| Compound | Space group | Theory | Remark | Formation enthalpy [eV per atom] |
|---|---|---|---|---|
| Ba2FeNbO6 | P4/mmm | revTPSS | not the ground state; doubtful: it includes the strain energy of another functional's geometry | -2.44 |